Simulation summary

r2SCAN+rVV10 run on orthorhombic (oIII, Pca2_1) Hf0.25Zr0.75O2 with 4.69% of its oxygen sites left vacant without charge compensation, stress-free, single Zr24Hf8O61 special quasirandom structure, collective polarization reversal through the Pbcm intermediate with oxygen crossing the cation planes finished: average anion displacement during polarization switching, measured against the cations = 0.692 Å, path-averaged Z* per anion = -2.03 e